1. YInV2O8 (#82): SevenNet-0 (machine-learned potential) K_0 137 GPa
2. Hf2ZrTiN4 (#47): MACE-MPA-0 (machine-learned potential) K_0 271 GPa
3. VPt4 (#87): SevenNet-l3i5 (machine-learned potential) K_0 241 GPa
4. RuPtCuAl3 (#38): PET-MAD-S 1.6 (machine-learned potential) K_0 149 GPa
5. BaZn2SiSn (#107): SevenNet-0 (machine-learned potential) K_0 45 GPa
6. Pd (Fm-3m): LDA K_0 228 GPa [measured: bulk modulus 180.8 GPa (300 K)]
7. In2SSe2 (#44): PBEsol K_0 24 GPa
8. NbGaF6 (P312): PBEsol K_0 9 GPa
9. MgHfIrTl (F-43m): LDA K_0 163 GPa
10. Ti3Si3Mo2Ru4 (#139): PBEsol K_0 246 GPa
11. YSc5N4 (#12): PET-OMat-S (machine-learned potential) K_0 112 GPa
12. TiTaN2 (#164): PET-OMAD-S (machine-learned potential) K_0 285 GPa
13. Cu6MgAl (#187): PET-OMAD-S (machine-learned potential) K_0 119 GPa
14. ScTaAg8 (#83): MACE-MPA-0 (machine-learned potential) K_0 101 GPa
15. Mg3Ga2O6 (#160): PET-MAD-S 1.6 (machine-learned potential) K_0 157 GPa
16. MnIrCoGe (#216): PET-OMat-S (machine-learned potential) K_0 186 GPa
17. CsNa2ScCl6 (#146): PET-OMAD-S (machine-learned potential) K_0 16 GPa
18. V7Ge (Pm-3): PBEsol K_0 198 GPa
19. NaLa2CsTe4 (#10): B3LYP K_0 23 GPa
20. BSi2P (#122): PBEsol K_0 124 GPa
21. Ag2HgSiS2Se2 (Fmm2): PBEsol K_0 61 GPa
22. Sr4Au4BiSb3 (#215): MACE-MPA-0 (machine-learned potential) K_0 47 GPa
23. YCuSnSe3 (#40): r²SCAN K_0 38 GPa
24. VW3 (#123): MACE-MPA-0 (machine-learned potential) K_0 340 GPa
25. Ca4BaTe5 (#139): PBEsol K_0 38 GPa
26. BAl5N4P2 (#156): PET-MAD-S 1.6 (machine-learned potential) K_0 156 GPa
27. Ti2Ta5Nb (I4/mmm): PBEsol K_0 180 GPa
28. LiAlGe (#216): PBEsol K_0 60 GPa
29. As4Se4Br3Cl (Cm): rVV10 K_0 31 GPa
30. CsRb3Te2 (#115): PET-OMat-S (machine-learned potential) K_0 11 GPa
31. ZrSn2S2Se4 (#156): HSE06+D3(BJ) K_0 42 GPa
32. GeHfO3 (P21/m): PET-OMat-S (machine-learned potential) K_0 78 GPa